{"formula": "monoclinic ordered Ge0.25Si0.75O2", "sg": "#12", "case": "+2% biaxial strain in the (100) plane", "xc": "PBEsol", "volume [Å³ per atom]": 8.4}
{"formula": "hexagonal ordered Sn0.5Ge0.5", "sg": "#186", "xc": "PBE", "volume [Å³ per atom]": 29.8}
{"formula": "monoclinic Sr2HfRuO6", "sg": "#12", "xc": "vdW-DF2", "volume [Å³ per atom]": 13.9}
{"formula": "tetragonal Ca2TiNbO6", "sg": "#123", "xc": "PET-OMat-S (machine-learned potential)", "volume [Å³ per atom]": 12.6}